{"formula": "InNaCs2Br4", "sg": "P2/m", "xc": "AM05", "hole effective mass m_h* harmonically averaged over directions [m_e]": 1.093}
{"formula": "Zn2HgCdS4", "sg": "R3m", "xc": "DFT (PBEsol)", "hole effective mass m_h* harmonically averaged over directions [m_e]": 0.287, "Voigt–Reuss–Hill shear modulus [GPa]": 23.04, "aggregate Young's modulus Y (VRH) [GPa]": 62.04, "single-crystal elastic constant C11 [GPa]": 99.43, "single-crystal elastic constant C12 [GPa]": 48.28}
{"formula": "AlGa2P2As", "sg": "Imm2", "xc": "DFT-LDA", "hole effective mass m_h* harmonically averaged over directions [m_e]": 0.234}
{"formula": "CaTa2O6 (calcium metatantalate)", "sg": "P4/mmm", "xc": "DFT (PBEsol)", "remark": "doubtful", "hole effective mass m_h* harmonically averaged over directions [m_e]": 1.452}
{"formula": "AlGa2SbAs2", "sg": "Cm", "xc": "MS-PBEl", "hole effective mass m_h* harmonically averaged over directions [m_e]": 0.132}
{"formula": "HgCa3F8", "sg": "Pm-3m", "xc": "mBJ", "hole effective mass m_h* harmonically averaged over directions [m_e]": 2.916}
{"formula": "GaAgMg2Te4", "sg": "I-42m", "xc": "DFT (PBEsol)", "hole effective mass m_h* harmonically averaged over directions [m_e]": 0.293, "Voigt–Reuss–Hill shear modulus [GPa]": 13.75, "aggregate Young's modulus Y (VRH) [GPa]": 37.15, "single-crystal elastic constant C11 [GPa]": 53.29, "single-crystal elastic constant C12 [GPa]": 36.43}
{"formula": "ZnAg2SiS2Se2", "sg": "Fmm2", "xc": "SCAN", "hole effective mass m_h* harmonically averaged over directions [m_e]": 0.733}